Compound  Symmetry  Method  Result
HfPdGe  P6_3mc  DFT-r2SCAN  V/N 17.4 Å^3/atom
MgTi(BO3)2  R-3  r2SCANh  net magnetic moment μ 0.00 μB per atom